tetragonal Al2TaTi (P4/mmm, no. 123)
functional: PET-OMat-S (machine-learned potential)
remark: without LO-TO splitting
maximum zone-center phonon frequency (no LO-TO splitting): 305 cm-1